fluorite-type nickel disilicide, under biaxial strain of +1.5% in the (001) plane, other dimensions fixed by WC -> calculated band-gap energy 0.0 eV